Computed values

Calculations on an O atom (of a hydroxyl; neighbours Ga at 1.85 Å (which has 4 O), In at 2.14 Å (3 O); H at 0.992 Å; 0.99 Å from the defect) at interstitial H (charge -1; as a hydroxyl; nearest metals Ga at 2.3 Å, In at 2.5 Å, In at 2.8 Å, In at 3.1 Å and In at 3.4 Å) in non-crystalline In-Ga oxide of metal composition In:Ga = 1:1 with DFT-r2SCAN (remark: not checked against measurements; a learned potential made the glass; metals trap two of the electrons, and in HSE06 such forms are almost never as stable as charge +1; includes a lasting rearrangement of the glass; without the cell's charged background, about 0.2 eV higher per unit of positive charge; with the core hole its sign may differ) yield an initial-state O 1s binding-energy shift (relative to its element's mean in the defect-free film) of 0.16 eV and an initial-state O 1s binding-energy shift (relative to the same atom without the defect) of 0.62 eV.
With DFT-r2SCAN, we obtain for an O atom (bonded to 2 In and 2 Zn; 3.26 Å from the defect) at an O vacancy (charge +2; the missing O was bonded to 2 Ga and 2 Zn; nearest metals Ga at 2.1 Å, Zn at 2.2 Å, Zn at 2.3 Å, Ga at 2.3 Å and In at 3.4 Å) in a-InGaZnO₄ obtained at a quenching rate of 3 K ps⁻¹ (remark: not checked against measurements; a learned potential made the glass; without the cell's charged background, about 0.2 eV higher per unit of positive charge; with the core hole its sign may differ) an initial-state O 1s binding-energy shift (relative to its element's mean in the defect-free film) of -0.05 eV and an initial-state O 1s binding-energy shift (relative to the same atom without the defect) of 0.20 eV.
Calculations on an O atom (neighbours Ga at 1.80 Å (which has 4 O), In at 2.13 Å (6 O), In at 2.23 Å (5 O), Zn at 2.36 Å (4 O); 2.6 Å from the defect) at an O vacancy holding two H (charge 0; as two H on metals; the missing O was bonded to 2 In and 1 Zn; nearest metals In at 2.0 Å, Zn at 2.3 Å, In at 2.4 Å, Ga at 2.8 Å and Ga at 3.4 Å) in amorphous 3:2:1 indium-gallium-zinc oxide with DFT-r2SCAN (remark: not checked against measurements; a learned potential made the glass; with the core hole its sign may differ) yield an initial-state O 1s binding-energy shift (relative to its element's mean in the defect-free film) of 0.01 eV and an initial-state O 1s binding-energy shift (relative to the same atom without the defect) of 0.39 eV.
Calculations on an O atom (bonded to 1 In and 2 Ga; to 1 In and 3 Ga without the defect; 2.73 Å from the defect) at an O vacancy holding one H (charge +1; as H on metal; the missing O was bonded to 3 Ga; nearest metals Ga at 1.8 Å, Ga at 2.3 Å, Ga at 2.8 Å, Ga at 3.0 Å and Ga at 3.1 Å) in amorphous 1:4:1 indium-gallium-zinc oxide with DFT-r2SCAN (remark: not checked against measurements; a learned potential made the glass; without the cell's charged background, about 0.2 eV higher per unit of positive charge; with the core hole its sign may differ) yield an initial-state O 1s binding-energy shift (relative to its element's mean in the defect-free film) of 0.38 eV and an initial-state O 1s binding-energy shift (relative to the same atom without the defect) of -0.12 eV.